Within DFT-r2SCAN, neutral Seᵢ in NiCo₂FeSe₆ in R3 (30-atom cell) is found to have a greatest distance moved by any host atom of 1.133 angstrom. A neutral H interstitial in TlCdSbCl6 in P312 (27-atom cell) was studied in TASK, where its cell spin magnetic moment equals 1 μ_B and its largest local magnetic moment (spin contribution) equals 0.412 μ_B. Within optB88-vdW, a sheet of NbWS3Se in Pm (1 layer) (remark: doubtful) is found to have an electron work function of 5.73 eV. NpSi₂ (neptunium disilicide) in C2/c was studied in HSE03, where its average DOS within approximately ±0.4 eV of the Fermi level equals 0.502 states/eV per atom and its largest local magnetic moment (spin contribution) equals 3.554 μ_B. Within DFT-HSE06, a (101)-cut slab of CoCaSb₂ (about 8 Å thick (on the ordered crystal's own axes)) is found to have a calculated E_gap of 0.00 eV. A neutral Se vacancy (next to 4 Cd) in Cd4ZnS3Se2 in Cm (30-atom cell, from the pure elements) was studied in MACE-MPA-0 (machine-learned potential), where its ΔEf equals 2.45 eV. V substituting for Mo in TiMoC2 in R-3m (1 in 7) was studied in DFT-r2SCAN, where its average DOS within approximately ±0.4 eV of the Fermi level equals 0.342 states/eV per atom. A neutral In-on-Hf antisite in HfIr2In in I4/mmm (32-atom cell) was studied in DFT-HSE06, where its average DOS within approximately ±0.4 eV of the Fermi level equals 0.190 states/eV per atom. A (010) film of CaMg2Cu2 (about 9 Å thick (on the ordered crystal's own axes), with Hg for the outermost Mg) was studied in HLE17, where its electron work function equals 3.53 eV. Ag₃Pd₂Mg₃ in P6̄2m was studied in DFT-PBEsol, where its bulk elastic modulus equals 90 GPa. IrRuSrSi₂(100) surface in I4̄m2 (8.3 Å film) was studied in MVS, where its average DOS within approximately ±0.2 eV of the Fermi level equals 0.473 states/eV per atom. Pd₃S₂(101̄1) surface in R32 (13.1 Å film) was studied in DFT-PBEsol, where its surface energy σ equals 0.68 J/m².